Calculated properties

Crystal	Space group	System	Method	Remark	Result
Hg3As2I2	C2/m	external pressure of 1 GPa	LDA	-	lowest zone-centre optic mode frequency (negative when imaginary) 29.35 cm⁻¹
Hg2Zn3S2Te3	Imm2	-1% strain applied along the [100] axis	Stillinger-Weber (force field)	without LO-TO splitting	highest phonon wavenumber at q = 0 (without LO–TO splitting) 418 cm⁻¹
Sr2CdO3	P-3m1	-	LDA	doubtful: it includes the strain energy of another functional's geometry	formation energy per atom -2.44 eV per atom
Pb5SnS5Te	P3m1	-	HISS	without LO-TO splitting	highest phonon wavenumber at q = 0 (without LO–TO splitting) 256 cm⁻¹
Al2ZrO5	Cmcm	-0.5% isotropic strain within the (001) plane	r2SCAN	-	maximum first-shell bond length around oxygen 2.261 Å; strain perpendicular to the (001) plane 0.576 %
Ge5SSe2Te2	R3m	-1% biaxial strain in the (0001) plane	PBEsol	-	volume per atom 22.8 Å³ per atom
RbTaF6	Fm-3m	+2% uniaxial strain along [111]	PBEsol	-	strain energy E_s 0.132 meV/atom; axial stress under uniaxial loading (tensile positive) 0.082 GPa
Al5P3Se3	Pmm2	-	HSE06	-	calculated band gap E_g 1.66 eV
MnAlO3	R-3	-	LDA	not the ground state	net magnetization 0.80 μB per atom
Ba2BiI	R-3m	-	r2SCAN	-	volume per atom 47.4 Å³ per atom
MgGa2HfO6	R3	-	HSE06	-	cell length a 5.135 Å; lattice parameter c 13.78 Å; density ρ 6.939 g/cm^3; mean distance to the closest neighbouring atom 1.948 Å
InHHfF6	P1	-	r2SCAN	doubtful: it includes the strain energy of another functional's geometry	formation energy per atom -2.97 eV per atom
ordered Sn0.1Ge0.9	I-4m2	-	MACE-MPA-0 (machine-learned potential)	-	formation energy per atom 0.02 eV per atom
NaCaHgSb	F-43m	-	mTASK	doubtful	conduction-band effective mass 0.25 m₀
Cs2CoS2F	P-3m1	-	PBEsol	-	bulk modulus 57 GPa
Ge3SeS5	P3m1	-	r2SCAN+D3(BJ)	-	lowest zone-centre optic mode frequency (negative when imaginary) 23.43 cm⁻¹
rhombohedral NaN3	-	-	vdW-DF2	-	volume per atom 14.7 Å³ per atom
SrCdSi	I-4m2	-	PET-MAD-S 1.6 (machine-learned potential)	without LO-TO splitting	highest phonon wavenumber at q = 0 (without LO–TO splitting) 367 cm⁻¹
AgHg2InTe3Se	Cm	-	LC-ωPBE	-	AgHg2InSe4–AgHg2InTe4 mixing energy (I-42m endmembers as reference) 7.135 meV/atom
Mg3ZnO4	R-3m	-	PET-OMat-S (machine-learned potential)	-	volume per atom 9.8 Å³ per atom
Zn5SSe3Te	R3m	on the lattice of Sn5SSe3Te	PBEsol	-	density of states within about 0.2 eV of the Fermi energy 0.408 states/eV per atom
Cs2NaIrCl6	P-3m1	-	r2SCAN	-	lowest zone-centre optic mode frequency (negative when imaginary) 43.15 cm⁻¹; average high-frequency dielectric constant 2.804; zero-frequency electronic refractive index (directional average) 1.675; birefringence (n_e − n_o) -0.038
InB3P2As2	Cm	-	PET-OMAD-S (machine-learned potential)	-	formation energy per atom 0.00 eV per atom
Cu3TaSe3Te	R3m	-	r2SCAN+D3(BJ)	-	conduction-band effective mass 1.03 m₀